First-principles data

[DFT (r2SCAN)] orthorhombic BaPd in Cmcm, no. 63: hyperbolic bandwidth = 0.00 eV, C* = 4, L* colour parameter = 71, a* (redness/greenness) = 0.00, b* color value (+ yellow, − blue) = 4, minimum principal-axis plasma energy ħω_p,min = 1.42 eV
[r2SCAN+D4] trigonal Sb4As2Te3 in P-3m1, no. 164: hyperbolic bandwidth = 0.00 eV, C* = 2, L* colour parameter = 87, a* (redness/greenness) = 1, b* color value (+ yellow, − blue) = -2, solar absorptance of a flat surface = 33 %
[DFT (r2SCAN)] tetragonal TiW6Re3 in P4/nmm, no. 129: hyperbolic bandwidth = 0.00 eV, C* = 3, L* colour parameter = 77, a* (redness/greenness) = 0.00, b* color value (+ yellow, − blue) = -3, minimum principal-axis plasma energy ħω_p,min = 3.33 eV
[DFT (r2SCAN)] cubic NbNi4Zn in F-43m, no. 216: hyperbolic bandwidth = 0.00 eV, C* = 4, L* colour parameter = 80, a* (redness/greenness) = -2, b* color value (+ yellow, − blue) = -4, minimum principal-axis plasma energy ħω_p,min = 3.23 eV
[r2SCAN+rVV10] triclinic Zr2TiS3Cl3 in P-1, no. 2: hyperbolic bandwidth = 0.72 eV, C* = 17, L* colour parameter = 51, a* (redness/greenness) = 17, b* color value (+ yellow, − blue) = 0.0, solar absorptance of a flat surface = 66 %
[r2SCAN+rVV10] tetragonal NaHg6Zn in I-42m, no. 121: hyperbolic bandwidth = 0.00 eV, C* = 2, L* colour parameter = 86, a* (redness/greenness) = 2, b* color value (+ yellow, − blue) = 0.0, minimum principal-axis plasma energy ħω_p,min = 4.44 eV
[DFT (r2SCAN)] cubic CaAu5 in F-43m, no. 216: hyperbolic bandwidth = 0.00 eV, C* = 6, L* colour parameter = 79, a* (redness/greenness) = 5, b* color value (+ yellow, − blue) = -1, minimum principal-axis plasma energy ħω_p,min = 4.53 eV
[DFT (r2SCAN)] B2 PdIn: hyperbolic bandwidth = 0.00 eV, C* = 1, L* colour parameter = 71, a* (redness/greenness) = 1, b* color value (+ yellow, − blue) = 0.0, minimum principal-axis plasma energy ħω_p,min = 8.00 eV
[r2SCAN+rVV10] hexagonal tantalum carbide in P63/mmc, no. 194: hyperbolic bandwidth = 0.00 eV, C* = 16, L* colour parameter = 82, a* (redness/greenness) = -1, b* color value (+ yellow, − blue) = 15, minimum principal-axis plasma energy ħω_p,min = 3.13 eV
[DFT (r2SCAN)] trigonal LaSiI in P-3m1, no. 164: hyperbolic bandwidth = 1.08 eV, C* = 9, L* colour parameter = 61, a* (redness/greenness) = 8, b* color value (+ yellow, − blue) = 5, minimum principal-axis plasma energy ħω_p,min = 0.30 eV
[DFT (r2SCAN)] rhombohedral Sc4CO3 in R-3m, no. 166: hyperbolic bandwidth = 0.10 eV, C* = 32, L* colour parameter = 66, a* (redness/greenness) = 13, b* color value (+ yellow, − blue) = 30, minimum principal-axis plasma energy ħω_p,min = 3.60 eV
[r2SCAN+rVV10] BiTe in Fm-3m: hyperbolic bandwidth = 0.00 eV, C* = 7, L* colour parameter = 90, a* (redness/greenness) = 7, b* color value (+ yellow, − blue) = 1, minimum principal-axis plasma energy ħω_p,min = 10.19 eV
[DFT (r2SCAN)] cubic Ir3In3Ge4 in Im-3m, no. 229: hyperbolic bandwidth = 0.00 eV, C* = 5, L* colour parameter = 68, a* (redness/greenness) = 1, b* color value (+ yellow, − blue) = -5, minimum principal-axis plasma energy ħω_p,min = 3.28 eV
[DFT (r2SCAN)] hexagonal Ca3Mg2Hg3 in P63/mcm, no. 193: hyperbolic bandwidth = 0.00 eV, C* = 2, L* colour parameter = 86, a* (redness/greenness) = -1, b* color value (+ yellow, − blue) = 1, minimum principal-axis plasma energy ħω_p,min = 2.88 eV
[DFT (r2SCAN)] rhombohedral CoTi2NbS6 in R-3, no. 148: hyperbolic bandwidth = 0.00 eV, C* = 6, L* colour parameter = 65, a* (redness/greenness) = 5, b* color value (+ yellow, − blue) = 3, minimum principal-axis plasma energy ħω_p,min = 1.56 eV
[DFT (r2SCAN)] MgTi5N6 in C2/m: hyperbolic bandwidth = 0.00 eV, C* = 44, L* colour parameter = 65, a* (redness/greenness) = 29, b* color value (+ yellow, − blue) = 33, minimum principal-axis plasma energy ħω_p,min = 4.19 eV
[DFT (r2SCAN)] rhombohedral Li2MgGa in R-3m, no. 166: hyperbolic bandwidth = 0.00 eV, C* = 11, L* colour parameter = 76, a* (redness/greenness) = 0.00, b* color value (+ yellow, − blue) = -11, minimum principal-axis plasma energy ħω_p,min = 5.61 eV
[DFT (r2SCAN)] tetragonal Y5Sn2Te5 in I4/mmm, no. 139: hyperbolic bandwidth = 1.01 eV, C* = 5, L* colour parameter = 59, a* (redness/greenness) = 0.00, b* color value (+ yellow, − blue) = -5, minimum principal-axis plasma energy ħω_p,min = 0.31 eV
[DFT (r2SCAN)] rhombohedral Pb4Sb2Te in R-3m, no. 166: hyperbolic bandwidth = 0.00 eV, C* = 1, L* colour parameter = 91, a* (redness/greenness) = -1, b* color value (+ yellow, − blue) = -1, solar absorptance of a flat surface = 28 %
[DFT (r2SCAN)] hexagonal K6O in P63/m, no. 176: hyperbolic bandwidth = 0.00 eV, C* = 14, L* colour parameter = 78, a* (redness/greenness) = 2, b* color value (+ yellow, − blue) = 14, minimum principal-axis plasma energy ħω_p,min = 2.52 eV
[DFT (r2SCAN)] hexagonal Mn2Si in P63/mmc, no. 194: hyperbolic bandwidth = 0.00 eV, C* = 3, L* colour parameter = 76, a* (redness/greenness) = 0.00, b* color value (+ yellow, − blue) = 3, minimum principal-axis plasma energy ħω_p,min = 3.95 eV